Simulation summary

The etch step (*O)2(*S)SiF + HF(g) + HF(g) → (*O)2SiF2 + *SH + HF(g) (HF breaking the Si-S back bond, with a second HF as the proton's relay; S in place of one of the site's O neighbours) on low-cristobalite SiO₂(101) carrying 4.9 single silanol (≡Si–OH) sites per nm² (1.63 nm² supercell) was studied in HSE06-D3(BJ)//r2SCAN+rVV10 with a ωB97M-V cluster correction (remark: not checked against measurements), where its E(slab with both reactants co-adsorbed) − E(slab) − ΣE(isolated molecules) equals -1.08 eV, its energy of the separated products relative to the separated reactants equals -0.11 eV, its energy change on forming the adsorbed products from the separated reactants equals -0.33 eV and its energy required to desorb the volatile reaction product equals 0.22 eV.